Computed values

formula  case  method  remark  result
cleavage of the boron–nitrogen bond of B(NH₂)(OH)-NHB(NH₂)₂, a cluster model of BN, by water in aqueous solution  associative route in pure H₂O, 3 explicit waters in addition to the reactants  r2SCAN-D4/SMD//B3LYP-D4  this method missed its lab check  ΔG(separated reactants → adduct Int4) at 25 °C 20.4 kJ/mol; relative free energy ΔG of the B–N bond-breaking transition state TS5 at 25 °C (separated reactants taken as zero) 32.6 kJ/mol; ΔG of the product complex vs. separated reactants (25 °C) -16.1 kJ/mol
H₃PO₄ attack on a SiF₃-OSiH₃ cluster representing SiO₂ with Si–O bond rupture in aqueous medium  2 additional explicit H₂O, etchant at 1 mol L⁻¹, associative reaction path  PBE0-D3(BJ)/SMD//B3LYP-D4  this method missed its lab check  ΔG(separated reactants → adduct Int4) at 25 °C 42.4 kJ/mol; relative free energy ΔG of the Si–O bond-breaking transition state TS5 at 25 °C (separated reactants taken as zero) 53.8 kJ/mol; ΔG of the product complex vs. separated reactants (25 °C) 31.7 kJ/mol
Si-N bond scission by aqueous HF in SiF₃-N(SiH₃)₂ (a model cluster for Si3N4)  6 additional explicit H₂O, etchant at 1 mol L⁻¹, associative reaction path  LC-ωPBE-D3(BJ)/SMD//B3LYP-D4  this method missed its lab check  ΔG(separated reactants → adduct Int4) at 25 °C -23.7 kJ/mol; relative free energy ΔG of the Si–N bond-breaking transition state TS5 at 25 °C (separated reactants taken as zero) -6.1 kJ/mol; ΔG of the product complex vs. separated reactants (25 °C) -29.8 kJ/mol
Si–N bond cleavage in the silicon nitride cluster model Si(NH₂)F₂-NHSiH₃ by HF with H₃PO₄ in aqueous solution  explicit solvation by 3 extra waters, 1 molar etchant in preassociated form, associative channel  PBE0-D3(BJ)/SMD//B3LYP-D4  this method missed its lab check  ΔG(separated reactants → adduct Int4) at 25 °C -24.1 kJ/mol; Gibbs energy of the fifth transition state relative to the separated reactants (Si-O forms, 25 °C) -11.9 kJ/mol; Gibbs free energy of the fifth intermediate (adduct) relative to the separated reactants at 25 °C -76.3 kJ/mol; Gibbs energy of the sixth transition state relative to the separated reactants (Si-N breaks and H transfer, 25 °C) -32.1 kJ/mol; ΔG of the product complex vs. separated reactants (25 °C) -85.2 kJ/mol